Compound, Space group, System, Theory, Remark, Surface energy [J/m2]
As4 Ba3 Mg2, C2/m, "(010) facet, 4.5 Å slab", SevenNet-l3i5 (machine-learned potential), -, 0.51
NaHF2 (sodium bifluoride), Pnnm, "(001) facet, 5.2 Å slab", HSE06, -, 0.31
Be1 Se1 Te2 Zn2, P3m1, "(11-20) facet, 4.1 Å slab", r²SCAN+SOC, doubtful: it includes the strain energy of another functional's geometry, 0.27
Au1 Hf1 Nb1, P4/nmm, "(100) facet, 6.8 Å slab", MS0, doubtful: it includes the strain energy of another functional's geometry, 2.26
YbB12 (ytterbium dodecaboride), Fm-3m, "(001) facet, 3.7 Å slab", HSE06, doubtful: it includes the strain energy of another functional's geometry, 4.02
Al1 In1 Si2 Sr3, Imm2, "(100) facet, 8.5 Å slab", HSE06, doubtful: it includes the strain energy of another functional's geometry, 0.89
Co3 Ga2 Mn1, Cmmm, "(010) facet, 17.8 Å slab", GGA-PBEsol, -, 1.68
Co2 La1 Zn5, Immm, "(010) facet, 7.2 Å slab", HSE06, doubtful: it includes the strain energy of another functional's geometry, 1.17